* CaTaRu$_2$ (P4/mmm): r²SCAN ε$_2$ at 0.5 eV excluding the intraband (Drude) term 38, ε$_2$ at 0.75 eV excluding the intraband (Drude) term 23, ε$_2$ at 1 eV excluding the intraband (Drude) term 20, ε$_2$ at 1.25 eV excluding the intraband (Drude) term 22, ε$_2$ at 1.5 eV excluding the intraband (Drude) term 18, ε$_2$ at 2 eV excluding the intraband (Drude) term 14
* Mg$_4$In$_7$Ga (P$\bar{1}$): r²SCAN ε$_2$ at 0.5 eV excluding the intraband (Drude) term 236, ε$_2$ at 0.75 eV excluding the intraband (Drude) term 142, ε$_2$ at 1 eV excluding the intraband (Drude) term 82, ε$_2$ at 1.25 eV excluding the intraband (Drude) term 53, ε$_2$ at 1.5 eV excluding the intraband (Drude) term 40, ε$_2$ at 2 eV excluding the intraband (Drude) term 18
* Zr$_3$Ni$_2$PdZn$_3$ (P$\bar{6}$2m): r²SCAN ε$_2$ at 0.5 eV excluding the intraband (Drude) term 103, ε$_2$ at 0.75 eV excluding the intraband (Drude) term 38, ε$_2$ at 1 eV excluding the intraband (Drude) term 24, ε$_2$ at 1.25 eV excluding the intraband (Drude) term 19, ε$_2$ at 1.5 eV excluding the intraband (Drude) term 18, ε$_2$ at 2 eV excluding the intraband (Drude) term 28
* Nb$_4$ZnGa (P4/mcc): r²SCAN ε$_2$ at 0.5 eV excluding the intraband (Drude) term 65, ε$_2$ at 0.75 eV excluding the intraband (Drude) term 41, ε$_2$ at 1 eV excluding the intraband (Drude) term 39, ε$_2$ at 1.25 eV excluding the intraband (Drude) term 37, ε$_2$ at 1.5 eV excluding the intraband (Drude) term 31, ε$_2$ at 2 eV excluding the intraband (Drude) term 26
* Sc$_5$TaIr$_6$ (Immm): r²SCAN ε$_2$ at 0.5 eV excluding the intraband (Drude) term 34, ε$_2$ at 0.75 eV excluding the intraband (Drude) term 32, ε$_2$ at 1 eV excluding the intraband (Drude) term 27, ε$_2$ at 1.25 eV excluding the intraband (Drude) term 30, ε$_2$ at 1.5 eV excluding the intraband (Drude) term 30, ε$_2$ at 2 eV excluding the intraband (Drude) term 16
* Rh$_2$Be$_7$ (Cmcm): r²SCAN ε$_2$ at 3 eV excluding the intraband (Drude) term 11, ε$_2$ at 5 eV excluding the intraband (Drude) term 6.9
* Ca$_3$Ir$_4$Ga$_7$ (C2/m): r²SCAN ε$_2$ at 3 eV excluding the intraband (Drude) term 11, ε$_2$ at 5 eV excluding the intraband (Drude) term 6.4
* NdAl2Ge2 (P-3m1): r²SCAN ε$_2$ at 3 eV excluding the intraband (Drude) term 18, ε$_2$ at 5 eV excluding the intraband (Drude) term 14
* CrAgAl2 (P4/mmm): r²SCAN ε$_2$ at 0.5 eV excluding the intraband (Drude) term 62, ε$_2$ at 0.75 eV excluding the intraband (Drude) term 56, ε$_2$ at 1 eV excluding the intraband (Drude) term 37, ε$_2$ at 1.25 eV excluding the intraband (Drude) term 21, ε$_2$ at 1.5 eV excluding the intraband (Drude) term 16, ε$_2$ at 2 eV excluding the intraband (Drude) term 20
* La$_2$Rh$_{12}$Si$_7$ (P$\bar{6}$): r²SCAN ε$_2$ at 3 eV excluding the intraband (Drude) term 13, ε$_2$ at 5 eV excluding the intraband (Drude) term 8.0
* BaPdAl$_9$ (P6$_3$/mmc): r²SCAN ε$_2$ at 3 eV excluding the intraband (Drude) term 18, ε$_2$ at 5 eV excluding the intraband (Drude) term 3.8
* MgSn (C2/m): r²SCAN ε$_2$ at 0.5 eV excluding the intraband (Drude) term 43, ε$_2$ at 0.75 eV excluding the intraband (Drude) term 36, ε$_2$ at 1 eV excluding the intraband (Drude) term 24, ε$_2$ at 1.25 eV excluding the intraband (Drude) term 24, ε$_2$ at 1.5 eV excluding the intraband (Drude) term 23, ε$_2$ at 2 eV excluding the intraband (Drude) term 26
* Mg$_3$RhAl$_3$Si$_2$ (P$\bar{6}$2m): r²SCAN ε$_2$ at 3 eV excluding the intraband (Drude) term 23, ε$_2$ at 5 eV excluding the intraband (Drude) term 8.6
* Sr2Au7Zn (P-4m2): r²SCAN ε$_2$ at 3 eV excluding the intraband (Drude) term 7.0, ε$_2$ at 5 eV excluding the intraband (Drude) term 5.5
* HgSbAs (R3m): r2SCAN+rVV10 ε$_2$ at 0.5 eV excluding the intraband (Drude) term 0.00, ε$_2$ at 0.75 eV excluding the intraband (Drude) term 0.10, ε$_2$ at 1 eV excluding the intraband (Drude) term 5.4, ε$_2$ at 1.25 eV excluding the intraband (Drude) term 6.4, ε$_2$ at 1.5 eV excluding the intraband (Drude) term 7.3, ε$_2$ at 2 eV excluding the intraband (Drude) term 13
* Sr3InO (P63/mmc): r2SCAN+rVV10 ε$_2$ at 3 eV excluding the intraband (Drude) term 4.4, ε$_2$ at 5 eV excluding the intraband (Drude) term 4.2